Computed values

Fe8Nb3Ta (No. 160), substitutional aluminum impurity at the iron site (site 2 of 4), 1 out of 32 by r2SCAN → mean density of states in a window of roughly ±0.4 eV centred on EF 0.948 states/eV per atom, DOS spin polarization near EF 29.85 %, M_tot per cell 66.39 μB, largest atomic spin magnetic moment 2.531 μB
MoNbSe4, neutral vacant niobium site in a sheet, 36-site supercell by HSE06 → mean density of states in a window of roughly ±0.4 eV centred on EF 0.321 states/eV per atom